crystal; space group; case; functional; remark; result
anti-CdI2-type dititanium oxide(10-10) slab; P-3m1, trigonal; 7.7 Å thin film; DFT (PBE); -; E_vac − EF 3.61 eV
GeSb2Se2Te2; Cm, monoclinic; -; r²SCAN+rVV10; doubtful: it includes the strain energy of another functional's geometry; formation energy -0.12 eV/atom
SiSn; Imm2, orthorhombic; -; r2SCAN meta-GGA; -; "a 4.203 Å; b 4.255 Å; length of lattice vector c 18.15 Å"
HfTiSi4; Amm2, orthorhombic; neutral antisite titanium on the hafnium sublattice (Ti_{Hf}), pure-element reservoirs, 30-atom supercell; DFT (PBE); doubtful: it includes the strain energy of another functional's geometry; formation enthalpy 0.02 eV
fcc ruthenium(111) slab; -; 10.9 Å thin film; DFT (PBEsol); -; D(E) averaged from about 0.2 eV below to about 0.2 eV above EF 1.233 states/eV per atom
K4PtPd; R-3m; -; DFT (PBEsol); -; atomic volume 36.1 Å³ per atom
CdZnSSe(11-20) slab; P3m1, trigonal; 6.1 Å thin film; HSE06@PBE; -; CBM depth below vacuum 3.73 eV
NaI (sodium iodide); -; thin film exposing the (110) face, ca. 11 Å thick, outermost sodium exchanged for silver; DFT (PBEsol); -; VBM depth below vacuum 6.26 eV
InGa2Sb3Te9; -; sheet; PET-OMat-S (machine-learned potential); doubtful: the cell and its end members may not have kept one structure; alloy formation energy referenced to the corresponding InSbTe3 and GaSbTe3 sheets 0.679 meV/atom
Nb2O5; Pmmn; (010) surface, 12.9 Å film; MACE-MPA-0+D3(BJ) (machine-learned potential); -; surface energy γ 0.91 J m-2
beta-cobalt aluminide(110) slab; -; 10.0 Å thin film; DFT (PBE); doubtful: it includes the strain energy of another functional's geometry; surface energy γ 2.12 J m-2
TiRuIrAl; P4mm, tetragonal; neutral antisite titanium on the aluminum sublattice (Ti_{Al}), supercell size: 32 atoms; DFT (PBEsol); -; "avg. 1NN radial relaxation around the defect (+ outward, − inward) 0.007 Å; greatest distance moved by any host atom 0.058 Å"